Calculated properties

With LAK on r2SCAN geometries, we obtain for an O atom (bonded to 1 In and 2 Ga; 3.55 Å from the defect) at interstitial H (charge -1; as H on metal; nearest metals Zn at 1.6 Å, Zn at 1.7 Å, Ga at 2.5 Å, Ga at 2.8 Å and In at 3.5 Å) in amorphous InGaZnO4 (remark: such values missed their lab check; a learned potential made the glass; usually not the lowest form at this charge; includes a lasting rearrangement of the glass) a C_Q(¹⁷O) of 5.07 MHz.